Computed values

Calculations on MoS2Se2W (space group Cm) (+1.6% uniaxial deformation along [010]) with PBE+D3(BJ) yield a distance from S to its farthest first-shell neighbor of 2.420 Å and a mean transverse normal strain of -0.346 %. With PBE+D3(BJ), we obtain for S3Sb2 (space group Pnma) (-0.75% uniaxial deformation along [010]) a distance from S to its farthest first-shell neighbor of 2.667 Å and a mean transverse normal strain of 0.257 %.